Computed values

CuMgFeRuO6 (space group P1) | r2SCAN meta-GGA | crystallographic density D_x 5.50 g/cc | energy above the lowest-energy combination of other phases 57 meV atom⁻¹ | atomisation energy per atom 4.87 eV/atom
Sr2Cu2IrO5 (space group Cmce) | r2SCAN meta-GGA | crystallographic density D_x 7.39 g/cc | energy above the lowest-energy combination of other phases 64 meV atom⁻¹ | atomisation energy per atom 4.92 eV/atom | total density of states (TDOS) at E_F 0.21 per eV per atom
AgTiVO5 (space group I4/mmm) | r2SCAN meta-GGA | crystallographic density D_x 3.46 g/cc | energy above the lowest-energy combination of other phases 187 meV atom⁻¹ | atomisation energy per atom 5.52 eV/atom
ZrC2N4 (space group Pbca) | r2SCAN+rVV10 | crystallographic density D_x 4.31 g/cc | energy above the lowest-energy combination of other phases 48 meV atom⁻¹ | atomisation energy per atom 6.43 eV/atom
bismuth indate (space group Pna21) | r2SCAN meta-GGA | crystallographic density D_x 8.73 g/cc | energy above the lowest-energy combination of other phases 29 meV atom⁻¹ | atomisation energy per atom 4.18 eV/atom
ZrTaV2Se6 (space group R-3) | r2SCAN+rVV10 | crystallographic density D_x 6.53 g/cc | energy above the lowest-energy combination of other phases 109 meV atom⁻¹ | atomisation energy per atom 5.13 eV/atom | total density of states (TDOS) at E_F 0.22 per eV per atom
CuAlTe4 (space group P21/c), no spin | r2SCAN+rVV10 | crystallographic density D_x 5.52 g/cc | atomisation energy per atom 3.19 eV/atom
Al8BC6N (space group P3m1) | r2SCAN+rVV10 | crystallographic density D_x 2.90 g/cc | atomisation energy per atom 5.80 eV/atom